First-principles data

| Compound | System | Method | Remark | Result |
|---|---|---|---|---|
| clean (100) surface of TiN | reaction [C4H4N]* + Ru(tmm)(CO)3 → [C4H4N]Ru(tmm)(CO)2* + CO (Ru(tmm)(CO)3 = tricarbonyl(trimethylenemethane)ruthenium) at a full inhibitor layer of pyrrole (bound by pyrrole → C4H4N* + ½ H2; 3.9 per nm²), 1.78 nm² cell, gas at 10 Pa | transition-state theory on optB88-vdW//r2SCAN+rVV10 | not checked against measurements; a higher saddle may lie on the way; from a constrained structure, not a true saddle; other bonds change too; with estimated vibrations | log10(r_net / s⁻¹) per site at 150 °C, competing reactions neglected -19.4; log10(r_net / s⁻¹) per site at 250 °C, competing reactions neglected -16.1; log10(r_net / s⁻¹) per site at 350 °C, competing reactions neglected -13.9 |
| Cu2O(100) with 5.6 bridging OH/nm² (model of native copper oxide) | reaction OH* + H2 → H* + H2O, 1.43 nm² cell, gas at 10 Pa | transition-state theory on optB88-vdW//r2SCAN+rVV10 | r2SCAN+rVV10 missed its lab check on barriers | log10(r_net / s⁻¹) per site at 150 °C, competing reactions neglected -9.5; log10(r_net / s⁻¹) per site at 250 °C, competing reactions neglected -7.1; log10(r_net / s⁻¹) per site at 350 °C, competing reactions neglected -5.4; log10(r_net / s⁻¹) per site at 450 °C, competing reactions neglected -4.2 |
| amorphous Al2O3 with 7.2×10¹⁴ OH/cm² | reaction O-H* + MoO2Cl2 → O-MoO2Cl* + HCl at a full inhibitor layer of pivalic acid (bound by tBuCOOH + OH* → C5H9O2* + H2O; 3.6 per nm²), less one molecule per cell,, 1.11 nm² cell, gas at 10 Pa | transition-state theory on rev-vdW-DF2//r2SCAN+rVV10 | not checked against measurements; from a constrained structure, not a true saddle; one patch of a glass that a learned potential made; the slab has a lower form; the true top may be higher; with estimated vibrations | log10(r_net / s⁻¹) per site at 250 °C, competing reactions neglected -1.9; log10(r_net / s⁻¹) per site at 400 °C, competing reactions neglected -1.5; log10(r_net / s⁻¹) per site at 550 °C, competing reactions neglected -1.2 |
| bare Ru(0001) | reaction Hf(NEtMe)4 → Hf(NEtMe)3* + NEtMe* (Hf(NEtMe)4 = tetrakis(ethylmethylamido)hafnium) at a full inhibitor layer of butanal (bound by butanal → C4H7O* + ½ H2; 3.8 per nm²), 1.57 nm² cell, gas at 10 Pa | transition-state theory on optB88-vdW//r2SCAN+rVV10 | not checked against measurements; from a constrained structure, not a true saddle; the final products' energy is unknown; the inhibitors move aside, over an unknown barrier; with estimated vibrations | log10(r_net / s⁻¹) per site at 150 °C, competing reactions neglected -25.0; log10(r_net / s⁻¹) per site at 250 °C, competing reactions neglected -21.6; log10(r_net / s⁻¹) per site at 350 °C, competing reactions neglected -19.2 |
| amorphous TiO2 with 4.1×10¹⁴ OH/cm² | reaction C2H5O* + H2 → EtOH + H* at a full inhibitor layer of ethanol (bound by EtOH + OH* → C2H5O* + H2O; 4.1 per nm²), 1.46 nm² cell, gas at 10 Pa | transition-state theory on optB88-vdW//r2SCAN+rVV10 | r2SCAN+rVV10 missed its lab check on layers' densities and losses; one patch of a glass that a learned potential made; the loss may only thin the layer | log10(r_net / s⁻¹) per site at 150 °C, competing reactions neglected -14.7; log10(r_net / s⁻¹) per site at 250 °C, competing reactions neglected -11.4; log10(r_net / s⁻¹) per site at 350 °C, competing reactions neglected -9.2; log10(r_net / s⁻¹) per site at 450 °C, competing reactions neglected -7.6 |
| amorphous SiO2 with 4.1 OH per nm² | reaction O-H* + Ru(tmm)(CO)3 → O-Ru(CO)3(tmm·H)* (Ru(tmm)(CO)3 = tricarbonyl(trimethylenemethane)ruthenium) at a full inhibitor layer of butyltrihydroxysilane (bound by Si(nBu)(OH)3 + H* → SiC4H11O2* + H2O; 2.8 per nm²), less one molecule per cell,, 1.45 nm² cell, gas at 10 Pa | transition-state theory on HSE06-D3(BJ)//r2SCAN+rVV10 | not checked against measurements; one patch of a glass that a learned potential made; the product can fall back, so it assumes a further step that takes 1 s; the slab has a lower form; with estimated vibrations | log10(r_net / s⁻¹) per site at 150 °C, competing reactions neglected -9.7; log10(r_net / s⁻¹) per site at 250 °C, competing reactions neglected -10.6; log10(r_net / s⁻¹) per site at 350 °C, competing reactions neglected -11.2 |
| amorphous HfO2 with 6.7×10¹⁴ OH/cm² | reaction O-[C8H11O2Si]* + Hf(NMe2)4 → O-Hf(NMe2)3* + [C8H11O2Si]NMe2* (Hf(NMe2)4 = tetrakis(dimethylamido)hafnium) at a full inhibitor layer of trimethoxy(phenyl)silane (bound by SiPh(OMe)3 + H* → SiC8H11O2* + CH4O; 2.5 per nm²), less one molecule per cell,, 1.19 nm² cell, gas at 10 Pa | transition-state theory on optB88-vdW//r2SCAN+rVV10 | not checked against measurements; an unconfirmed saddle; one patch of a glass that a learned potential made; the product can fall back, so it assumes a further step that takes 1 s; the reference layer relaxed to a lower form; with estimated vibrations | log10(r_net / s⁻¹) per site at 150 °C, competing reactions neglected -22.2; log10(r_net / s⁻¹) per site at 250 °C, competing reactions neglected -21.9; log10(r_net / s⁻¹) per site at 350 °C, competing reactions neglected -21.7 |
| clean Mo(110) | reaction Mo(NtBu)2(NMe2)2 → Mo(NtBu)2(NMe2)* + NMe2* (Mo(NtBu)2(NMe2)2 = bis(tert-butylimido)bis(dimethylamido)molybdenum) at a full inhibitor layer of butanethiol (bound by BuSH → C4H9S* + ½ H2; 5.9 per nm²), 1.54 nm² cell, gas at 10 Pa | transition-state theory on r2SCAN+rVV10 | not checked against measurements; a surface atom is drawn up, over an unknown barrier; from a constrained structure, not a true saddle; its electronic state is in doubt; the final products' energy is unknown; the top may be a constrained point on the way into the layer; with estimated vibrations | log10(r_net / s⁻¹) per site at 150 °C, competing reactions neglected -91.0; log10(r_net / s⁻¹) per site at 250 °C, competing reactions neglected -74.9; log10(r_net / s⁻¹) per site at 350 °C, competing reactions neglected -63.8 |